crystal & symmetry & theory & result \\
\hline
Ca$_{3}$Ge$_{2}$Si$_{2}$ & Immm, #71 & DFT (r2SCAN) & lightness (L*) 61; CIELAB a* (+ red, − green) 2; b* -9; C* 10 \\
ThCuRbTe$_{3}$ & Cmcm, #63 & hybrid DFT (HSE06) & computed electronic band gap 1.69 eV \\